DFT results

With r²SCAN+rVV10, we obtain for a B atom (in BCl2; bonded to 2 Cl, and to C of the surface) of reacted BCl3 (split into BCl2 (on C) and Cl (on C)) on hydrogen-free diamond(100) (2×1) symmetric-dimer surface (coverage 0.99 per nm²) (remark: other products may be lower) a minimum bond distance r_min(B–Cl) of 1.74 Å, a largest bonded B–Cl distance of 1.75 Å, an adsorbate–substrate bond distance d(B–C) of 1.59 Å and a height z (z = 0 at the top heavy atom of the adsorbate-free surface) of 1.6 Å.